DFT results

At the LAK on r2SCAN geometries level, an In atom (bonded to 5 O; to 6 O without the defect; 2.77 Å from the defect) at an O vacancy (charge 0; the missing O was bonded to 3 In and 1 Ga; nearest metals Ga at 1.8 Å, In at 2.0 Å, In at 2.0 Å, In at 2.8 Å and In at 3.6 Å) in amorphous oxide of In and Ga in the atomic ratio 1:2 (remark: such values missed their lab check, which had only other elements; a learned potential made the glass) shows a nuclear quadrupole interaction constant C_Q(¹¹⁵In) of 261 MHz. At the r2SCAN with semicore states level, an In atom (bonded to 5 O at 2.10 to 2.36 Å) in amorphous In-Zn oxide (In:Zn = 5:1) (defect-free, quenched sample 6) (remark: such values missed their lab check, which had only other elements; a learned potential made the glass) shows a nuclear quadrupole interaction constant C_Q(¹¹⁵In) of -230 MHz. According to LAK on r2SCAN geometries, an In atom (with a share of the trapped electrons; neighbours O at 2.12, 2.22 and 2.26 Å; nearest metal Zn at 3.05 Å; 1.47 Å from the defect) at an O vacancy with one H 2.8 Å away (charge -1; as H on metal; the missing O was bonded to 2 In, 1 Ga and 1 Zn; the metals nearest to the vacant site are In at 1.5 Å, In at 2.1 Å, Zn at 2.2 Å, Ga at 2.2 Å and Ga at 3.4 Å) in amorphous In-Ga-Zn oxide (In:Ga:Zn = 3:1:2) (remark: such values missed their lab check, which had only other elements; a learned potential made the glass; metals trap two of the electrons, and in HSE06 such forms are almost never as stable as charge +1) has a nuclear quadrupole interaction constant C_Q(¹¹⁵In) of -308 MHz and an electric field gradient asymmetry parameter of 0.45. At the LAK on r2SCAN geometries level, an In atom (bonded to 6 O; 3.86 Å from the defect) at an O vacancy (charge 0; the missing O was bonded to 1 Ga and 3 Zn; nearest metals Zn at 1.7 Å, Zn at 1.7 Å, Zn at 1.9 Å, Ga at 2.1 Å and Ga at 3.3 Å) in a-InGaZnO (In:Ga:Zn = 1:3:6) (remark: such values missed their lab check, which had only other elements; a learned potential made the glass) shows a nuclear quadrupole interaction constant C_Q(¹¹⁵In) of 174 MHz.